DFT results

## tetragonal Sr2GeAs4 (I-42d, no. 122)
r2SCAN results
density ρ: 4.69 g/cm³
energy relative to the most stable decomposition products: 74 meV per atom
cohesive energy of the solid: 3.46 eV atom⁻¹

## orthorhombic CsCuSnO3 (Cmcm, no. 63)
r²SCAN+rVV10 results
density ρ: 4.97 g/cm³
energy relative to the most stable decomposition products: 130 meV per atom
cohesive energy of the solid: 4.23 eV atom⁻¹

## BaAg2GeS4 (I-42m)
r²SCAN+rVV10 results
density ρ: 4.95 g/cm³
energy relative to the most stable decomposition products: -31 meV per atom
cohesive energy of the solid: 4.05 eV atom⁻¹
observed: density = 4.898 g/cm³ (tetragonal, calculated from X-ray cell)

## tetragonal MgHfPd (P4/nmm, no. 129)
PBEsol results
density ρ: 9.45 g/cm³
energy relative to the most stable decomposition products: -14 meV per atom
Fermi-level density of states: 0.50 per eV per atom

## rhombohedral MoSi2P4 (R3m, no. 160)
r2SCAN results
density ρ: 3.43 g/cm³
energy relative to the most stable decomposition products: -8 meV per atom
cohesive energy of the solid: 4.43 eV atom⁻¹

## orthorhombic caesium uranate (Pbam, no. 55)
r²SCAN+rVV10 results
density ρ: 6.46 g/cm³
energy relative to the most stable decomposition products: 67 meV per atom
cohesive energy of the solid: 5.53 eV atom⁻¹
observed: Cs2UO4 (I4/mmm): density = 6.59 g/cm³ (ceramic, 298 K, theoretical density from X-ray lattice parameters, spark plasma sintered sample, powder XRD)

## tetragonal Li17Mg18Ni4 (I4/mmm, no. 139)
r2SCAN results
density ρ: 1.80 g/cm³
energy relative to the most stable decomposition products: 48 meV per atom
cohesive energy of the solid: 1.98 eV atom⁻¹
Fermi-level density of states: 0.36 per eV per atom

## MoTeSe (P-6m2)
r²SCAN+rVV10 results
density ρ: 7.28 g/cm³
energy relative to the most stable decomposition products: 31 meV per atom
cohesive energy of the solid: 4.24 eV atom⁻¹

## monoclinic TiTa2CO2 (Pm, no. 6)
r2SCAN results
density ρ: 11.14 g/cm³
cohesive energy of the solid: 7.38 eV atom⁻¹
Fermi-level density of states: 0.108 per eV per atom

## hexagonal Y8Rh3Pd21 (P-6m2, no. 187)
r2SCAN results
density ρ: 9.87 g/cm³
energy relative to the most stable decomposition products: 38 meV per atom
cohesive energy of the solid: 5.04 eV atom⁻¹
Fermi-level density of states: 0.48 per eV per atom

## monoclinic Nb4W4CuHg (C2/m, no. 12)
r2SCAN results
density ρ: 13.48 g/cm³
cohesive energy of the solid: 6.17 eV atom⁻¹
Fermi-level density of states: 0.507 per eV per atom

## YSb4Te2 (R-3m)
r²SCAN+D4 results
density ρ: 6.15 g/cm³
energy relative to the most stable decomposition products: 50 meV per atom
Fermi-level density of states: 0.37 per eV per atom